Simulation summary

Task: estimate the r2SCAN+U result for monoclinic W2CrO6 (Cm, no. 8).
Answer: cell volume per atom 11.0 Å³ per atom

Task: estimate the r2SCAN+rVV10 result for rhombohedral Zr3Te4 (R-3m, no. 166).
Answer: density ρ 6.90 g/cm3, ΔE vs. competing phases 94 meV atom⁻¹, cohesion energy 4.98 eV per atom and total DOS at the Fermi energy 0.70 per eV per atom

Q: What does r2SCAN give for hexagonal Fe5Zr (P63mc, no. 186)?
A: The density ρ is 7.52 g/cm3, the ΔE vs. competing phases is 21 meV atom⁻¹, the cohesion energy is 4.93 eV per atom and the total DOS at the Fermi energy is 0.27 per eV per atom.

Task: estimate the r2SCAN result for cubic Cr4BeZnS8 (F-43m, no. 216).
Answer: largest site-resolved magnetic moment 2.70 Bohr magnetons, volume magnetization μ_0M 0.00 T and energy gain of the FM state over the most stable alternative spin configuration -25 meV per magnetic atom

Task: estimate the r2SCAN result for tetragonal IrFeMn4 (P4/mmm, no. 123).
Answer: largest site-resolved magnetic moment 3.78 Bohr magnetons, volume magnetization μ_0M 0.83 T, spin polarization ratio at the Fermi energy (absolute value) 57 % and energy gain of the FM state over the most stable alternative spin configuration -265 meV per magnetic atom

Q: What does r2SCAN give for orthorhombic PdCa2H4 (Imm2, no. 44)?
A: The ΔH_f is -0.57 eV per atom.

Task: estimate the r2SCAN+U result for tetragonal ReTiBa2O6 (P4/mmm, no. 123).
Answer: largest site-resolved magnetic moment 1.11 Bohr magnetons, volume magnetization μ_0M 0.00 T and energy gain of the FM state over the most stable alternative spin configuration -335 meV per magnetic atom

Q: What does r2SCAN give for NaZn4Sb3 (P-6m2)?
A: The magnetic moment per atom is 0.00 μB/atom.

Q: What does r2SCAN give for monoclinic AgSi2AsS6 (C2/c, no. 15)?
A: The ΔH_f is -0.40 eV per atom.

Task: estimate the r2SCAN+rVV10 result for tetragonal dibarium ferrite (I-42m, no. 121).
Answer: ΔH_f -2.33 eV per atom

Task: estimate the r2SCAN result for cubic IrFe3 (Fm-3m, no. 225).
Answer: cell volume per atom 12.7 Å³ per atom

Q: What does r2SCAN+rVV10 give for KSbSe2S (P21)?
A: The density ρ is 3.64 g/cm3 and the cohesion energy is 3.05 eV per atom.

Task: estimate the r2SCAN result for TlNi2S2 (I4/mmm).
Answer: largest site-resolved magnetic moment 0.53 Bohr magnetons, volume magnetization μ_0M 0.00 T, spin polarization ratio at the Fermi energy (absolute value) 0.0 % and energy gain of the FM state over the most stable alternative spin configuration -8 meV per magnetic atom

Task: estimate the PBE result for hexagonal GaCuZr (P63mc, no. 186).
Answer: cell volume per atom 16.8 Å³ per atom

Q: What does r2SCAN give for orthorhombic In4Co2Sc5 (Pbam, no. 55)?
A: The density ρ is 6.13 g/cm3, the ΔE vs. competing phases is -7 meV atom⁻¹, the cohesion energy is 4.05 eV per atom and the total DOS at the Fermi energy is 0.48 per eV per atom.

Q: What does PBE give for cubic Hf2Sc (Fd-3m, no. 227)?
A: The magnetic moment per atom is 0.58 μB/atom.

Task: estimate the r2SCAN+rVV10 result for monoclinic HgCuSeI (Pc, no. 7).
Answer: cell volume per atom 26.8 Å³ per atom

Q: What does PBE give for orthorhombic cesium metaphosphate (Cmc21, no. 36)?
A: The cell volume per atom is 20.9 Å³ per atom.

Task: estimate the r2SCAN result for tetragonal AuCu2Pd2 (P4/nmm, no. 129).
Answer: calculated E_gap 0.00 eV

Task: estimate the r2SCAN result for KCr2F6 (Cmcm).
Answer: density ρ 3.50 g/cm3, ΔE vs. competing phases 87 meV atom⁻¹ and cohesion energy 4.39 eV per atom

Q: What does r2SCAN give for monoclinic Hg3AsO4I (Pc, no. 7)?
A: The cell volume per atom is 18.1 Å³ per atom.

Q: What does r2SCAN give for monoclinic OsTiLaO6 (P2/m, no. 10)?
A: The largest site-resolved magnetic moment is 1.06 Bohr magnetons, the volume magnetization μ_0M is 0.00 T and the energy gain of the FM state over the most stable alternative spin configuration is -98 meV per magnetic atom.

Q: What does r2SCAN+rVV10 give for orthorhombic NbAsTe (Immm, no. 71)?
A: The cell volume per atom is 21.1 Å³ per atom.

Q: What does r2SCAN+U+rVV10 give for TiOCl (Pmmn)?
A: The largest site-resolved magnetic moment is 0.68 Bohr magnetons, the volume magnetization μ_0M is 0.00 T and the energy gain of the FM state over the most stable alternative spin configuration is -10 meV per magnetic atom.

Task: estimate the r2SCAN result for rhombohedral chromium trihydride (R-3c, no. 167).
Answer: magnetic moment per atom 0.00 μB/atom

Task: estimate the r2SCAN+rVV10 result for trigonal Lu3Rb3Te2S4 (P-3m1, no. 164).
Answer: ΔH_f -1.90 eV per atom

Q: What does HSE06 give for orthorhombic BaP2 (C2221, no. 20)?
A: The calculated E_gap is 0.87 eV.

Task: estimate the r2SCAN result for triclinic Sr2PO3F3 (P-1, no. 2).
Answer: ΔH_f -3.48 eV per atom

Task: estimate the PBE result for YB6 (Pm-3m).
Answer: shear modulus 78 GPa and modulus of elasticity in tension 203 GPa
Experiment gives YB6 (Pm-3m) a Young's modulus of 383 GPa.

Task: estimate the PBE result for Zr2PdAu3Zn2 (P-4m2).
Answer: shear modulus 9 GPa and modulus of elasticity in tension 28 GPa

Task: estimate the r2SCAN+U result for orthorhombic TcTiRa2O6 (Amm2, no. 38).
Answer: ΔH_f -2.84 eV per atom

Task: estimate the r2SCAN result for orthorhombic TaLa2CaSb5 (Cmcm, no. 63).
Answer: calculated E_gap 0.00 eV